Computed values

formula  system  functional  remark  result
amorphous HfO₂ with 6.7 OH/nm²  reaction O-[C6H15Si]* + Hf(NMe2)4 → O-Hf(NMe2)3* + [C6H15Si]NMe2 (Hf(NMe2)4 = tetrakis(dimethylamido)hafnium) at a full inhibitor layer of butyl(dimethylamino)dimethylsilane (bound by SiMe2(nBu)(NMe2) + H* → SiC6H15* + C2H7N; 2.5 per nm²), less one molecule per cell,, 1.19 nm² cell, gas at 10 Pa  transition-state theory on ωB97M-V//r2SCAN+rVV10  not checked against measurements; from a constrained structure, not a true saddle; one patch of a glass that a learned potential made; other bonds change too; with estimated vibrations  log10 of the site-normalised net rate (s⁻¹) at 150 °C, parallel reactions not considered -19.0; log10 of the site-normalised net rate (s⁻¹) at 250 °C, parallel reactions not considered -16.7; log10 of the site-normalised net rate (s⁻¹) at 350 °C, parallel reactions not considered -15.1
bare TiN(100)  reaction [C2H5S2]* + Ru(EtCp)2 → EtCp* + [C2H5S2]Ru(EtCp)* (Ru(EtCp)2 = bis(ethylcyclopentadienyl)ruthenium) at a full inhibitor layer of 1,2-ethanedithiol (bound by ethanedithiol → C2H5S2* + ½ H2; 3.4 per nm²), less one molecule per cell,, 1.78 nm² cell  r2SCAN+rVV10  an unconfirmed saddle; other bonds change too; the reference layer relaxed to a lower form  QTAIM charge of the reacting Ti atom at the transition state 1.85 e; QTAIM charge of the reacting S atom at the transition state -0.53 e; QTAIM charge of the reacting Ru atom at the transition state 0.67 e
clean (0001) surface of ruthenium  tetrakis(dimethylamido)hafnium adsorbed on a full inhibitor layer of CF3C2H4SH (bound by CF3C2H4SH → C3H4SF3* + ½ H2; 5.7 per nm²), 1.57 nm² cell, gas at 10 Pa  transition-state theory on rev-vdW-DF2//r2SCAN+rVV10  not checked against measurements; with estimated vibrations  log₁₀ of the equilibrium fractional surface coverage of the undissociated molecule at 250 °C, reactions excluded -11.8
amorphous SiO₂ with 4.1 OH/nm²  (ethylcyclopentadienyl)(pyrrolyl)ruthenium adsorbed on a full inhibitor layer of (dimethylamino)trimethylsilane (bound by SiMe3(NMe2) + H* → SiC3H9* + C2H7N; 2.8 per nm²), less one molecule per cell,, 1.45 nm² cell, gas at 10 Pa  transition-state theory on r2SCAN+rVV10  not checked against measurements; one patch of a glass that a learned potential made; the slab has a lower form; with estimated vibrations  log₁₀ of the equilibrium fractional surface coverage of the undissociated molecule at 250 °C, reactions excluded -7.8